Calculated properties

Q: What does r²SCAN+rVV10 give for K2HgSnTe4 in I-42m?
A: The minimum anti-site pair energy is 0.50 eV.

Q: What does HSE06 with spin-orbit coupling where it matters, averaged at 300 K, over all directions give for B20 RuGe in P213?
A: The avg. m_h* at the HSE06 level is 1.53 m_e.

Task: estimate the r²SCAN+rVV10 result for wurtz-stannite Ag2CdGeS4.
Answer: minimum anti-site pair energy 0.20 eV

Q: What does DFT-r2SCAN give for barium squarate (BaC4O4) in I4/mcm?
A: The theoretical energy band gap is 3.04 eV.

Q: What does r²SCAN+rVV10 give for CaIn2Se4 in Fddd?
A: The total magnetic moment per atom is 0.00 Bohr magnetons per atom.

Task: estimate the DFT-r2SCAN result for Sc11Mg9Ni4 in Cmmm.
Answer: average volume per atom 20.7 Å³/atom

Q: What does r²SCAN+rVV10 give for ScInTe2 in R-3m?
A: The density is 5.72 g/cm3, the energy above the convex hull of competing phases is 21 meV per atom, the cohesion energy is 3.96 eV per atom and the DOS at E_F is 0.13 per eV per atom.

Task: estimate the r²SCAN+rVV10 result for Th2PdSi3(110) in Fmmm.
Answer: surface energy per unit area 1.56 J m⁻²

Task: estimate the DFT-r2SCAN result for Mn5Ga2Si in C2/m (elements: metals).
Answer: minimum anti-site pair energy -0.20 eV

Q: What does DFT-r2SCAN give for Y2ZnTe in Cmcm (remark: the magnetic order is undecided)?
A: The total magnetic moment per atom is 0.11 Bohr magnetons per atom.

Q: What does DFT-r2SCAN give for Cu16Ga15RuSe24S8 in P1?
A: The total magnetic moment per atom is 0.00 Bohr magnetons per atom.

Q: What does r²SCAN+rVV10 give for the (100) surface of TlBrF in Pm (remark: may be polar)?
A: The surface energy per unit area is 0.23 J m⁻².

Task: estimate the r²SCAN+U+rVV10 result for La3VO6 in Cmc21 (remark: the magnetic order is undecided).
Answer: maximum local magnetic moment 1.43 μ_B, saturation magnetic polarisation J_s 0.15 T and ferromagnetic stabilization energy relative to the lowest competing magnetic order 0.0 meV per magnetic atom

Task: estimate the DFT-HSE06 result for cobalt(II) tellurite (CoTeO3) in Pnma.
Answer: average volume per atom 12.1 Å³/atom

Q: What does r²SCAN+rVV10 give for BaCuSb in P63/mmc?
A: The bulk modulus is 51 GPa.

Q: What does DFT-r2SCAN give for Nd2Cd7(0001) in P-3m1 (remark: on (0001), next to Cd and Nd)?
A: The r²SCAN barrier height ΔE‡ for dissociating adsorbed H2O is 0.93 eV, the activation barrier E_a for dissociative adsorption of H2O(g) calculated with the r2SCAN functional is 0.66 eV, the r2SCAN energy of H2O fragments coadsorbed on neighboring sites is -0.30 eV and the transition-state (TS) energy for H2O splitting at the r2SCAN level is 0.662 eV.